Computed values

MoP (P-6m2, no. 187), Li diffusing by the vacancy mechanism, Mo-site substitutional–vacancy pair, vacancy also on the Mo site / r2SCAN meta-GGA (remark: not checked against measurements; a structure wasn't relaxed in its final electronic state) / solute–vacancy binding enthalpy at 0 K (positive when the pair is bound): 0.13 eV
Ti2AlN (P63/mmc, no. 194), Zn diffusing by the vacancy mechanism, Al-site substitutional–vacancy pair, vacancy also on the Al site / PBEsol on r2SCAN geometries (remark: not checked against measurements) / solute–vacancy binding enthalpy at 0 K (positive when the pair is bound): -0.05 eV
Ru2Al3 (I4/mmm, no. 139), Ni diffusing by the vacancy mechanism, Al-site substitutional–vacancy pair, vacancy also on the Al site / PBEsol on r2SCAN geometries (remark: not checked against measurements; a lower resting form in this method isn't counted) / solute–vacancy binding enthalpy at 0 K (positive when the pair is bound): 0.10 eV
ScAl (Pm-3m, no. 221), Cr diffusing by the vacancy mechanism, Sc-site substitutional–vacancy pair, vacancy also on the Sc site / PBEsol on r2SCAN geometries (remark: not checked against measurements) / solute–vacancy binding enthalpy at 0 K (positive when the pair is bound): 0.10 eV
TaN (P-62m), In migration by the vacancy mechanism, on Ta's site, paired with a vacancy of Ta / optB86b-vdW on r2SCAN geometries (remark: not checked against measurements; may not be converged with the cell's size) / solute–vacancy binding enthalpy at 0 K (positive when the pair is bound): -0.28 eV
IrAl (Pm-3m), Fe migration by the vacancy mechanism, on Ir's site, paired with a vacancy of Ir / r2SCAN meta-GGA (remark: not checked against measurements; the ideal crystal is unstable in this method; may not be converged with the cell's size) / solute–vacancy binding enthalpy at 0 K (positive when the pair is bound): -0.20 eV
Ta2AlC (P63/mmc, no. 194), Ti diffusing by the vacancy mechanism, begun from Ti on an Al site and an Al vacancy, lowest pair configuration with Ti relocated to an Ta site / optB86b-vdW on r2SCAN geometries (remark: not checked against measurements; the host rearranges differently round the pair and the lone vacancy) / solute–vacancy binding enthalpy at 0 K (positive when the pair is bound): 0.16 eV
IrO2 (P42/mnm, no. 136), Co diffusing by the vacancy mechanism, Ir-site substitutional–vacancy pair, vacancy also on the Ir site / r2SCAN meta-GGA (remark: not checked against measurements) / solute–vacancy binding enthalpy at 0 K (positive when the pair is bound): 0.02 eV